Calculated properties

- carbon-depositing step CH$_3$C* → CH$_3$* + C* on the (111) face of molybdenum: harmonic transition-state theory on optB88-vdW//rev-vdW-DF2 (remark: the same calculation in rev-vdW-DF2 missed its lab check on barriers) log10 of the forward rate constant in s⁻¹ (200 °C) 2.8, log10 of the forward rate constant in s⁻¹ (300 °C) 4.7, log10 of the forward rate constant in s⁻¹ (400 °C) 6.0, log10 of the backward rate constant in s⁻¹ (300 °C, per site at unit coverages) 4.2